First-principles data

Calculations on random substitution of aluminum by ruthenium in Ru₂Al₃ [I4/mmm, No. 139] (defect concentration 5% on the Al sublattice, 3.0 per 100 sites overall, FM starting configuration) with LDA on PBEsol geometries (remark: relaxed without spin) yield a mean absolute local magnetic moment of 0.00 μ_B and a maximum absolute atomic magnetic moment of 1.04 μ_B.
With one-shot HSE06 on r2SCAN+rVV10 orbitals and geometries, we obtain for a free-standing (001) film of 6 cation layers cut from monoclinic (P21/c) ZrO2 (2×1 cell, bare, doped with 1 Zn for Zr and 1 O vacancy per 54 Å² cell, dopants in the outermost cation layer) (remark: the same calculation in r2SCAN+rVV10 missed its lab check; the doped film is only metastable with the dopants in the middle) a segregation energy relative to the film midplane, with E_seg < 0 meaning segregation is favourable of -1.733 eV per Zn.
With HSE06-D3(BJ)//r2SCAN+rVV10, we obtain for the reaction Bi (adatom) + Si (top layer) → Bi (top layer) + Si (adatom) (an adatom's exchange into the top layer) on clean Si(001)-2×1, strained by −3.0% in its plane (2.22 nm² cell) (remark: not checked against measurements) an energy change of the reaction of -0.01 eV and a reaction energy into the product at the optimal site identified of -0.22 eV.
With HSE06 on r2SCAN geometries, we obtain for the Al PKA in AlAs [F4̄3m, No. 216] (primary knock-on atom with 4 bonds to As, initial kinetic energy 9.95 eV, directed along [0.34 0.92 -1], 49° from head-on with a bonded neighbor, aimed 1.0 Å wide of the Al atom 3.9 Å ahead, one 144-atom simulation at 0 K) (remark: not checked against measurements) a maximum potential energy along the trajectory relative to the perfect crystal of 8.59 eV.
Calculations on an O atom (bonded to 1 In, 2 Ga and 1 Zn at 1.87 to 2.31 Å) in amorphous 2:3:1 indium-gallium-zinc oxide (quenched, defect-free, sample ID 5) with r2SCAN with semicore states (remark: such values missed their lab check; a learned potential made the glass) yield a ¹⁷O NMR quadrupolar coupling parameter C_Q of 2.93 MHz.
Calculations on a surface Ta atom (bonded to 5 N, and to N of the adsorbate; 0.6 Å below the adsorbate-free surface's top heavy atom; one of 3 alike) beside reacted Sn(NMe2)4 (split into C6H18N3Sn (on Ta) and C2H6N (on Ta)) on clean, distorted cubic TaN(100) surface (coverage = 0.65/nm2) with r2SCAN+rVV10 (remark: the thin slab distorts; the surface is metastable, as it has a lower form; other products may be lower) yield a d_min(Ta–N) of 2.16 Å, a maximum bond distance r_max(Ta–N) of 2.24 Å and a tantalum–nitrogen bond distance to the adsorbate of 2.31 Å.
Calculations on Os diffusion by exchange with a vacancy in VN [P6̄m2, No. 187] (at a V lattice site with a paired V vacancy, rich limits bounded by the pure elements or by spontaneously forming vacancies, no competing compounds included) with PBEsol on r2SCAN geometries (remark: the same calculation in r2SCAN missed its lab check; diffusion in real samples may be far faster) yield an activation energy of diffusion with equilibrium vacancies, V-rich of 7.34 eV and an activation energy of diffusion with equilibrium vacancies, N-rich of 4.58 eV.
Calculations on defect complex of an oxygen vacancy and an added fluorine atom near the a-La₂O₃/a-SiO₂ heterointerface (1.8 Å from interface 1 on the amorphous La₂O₃ side) with HISS (remark: one site in one model; a metastable level in HSE06; includes a wider rearrangement of the stack; the same calculation in HSE06 missed its lab check) yield a trap energy E_T − E_V for the +2/+1 transition, with respect to the a-La₂O₃ valence band of 1.24 eV.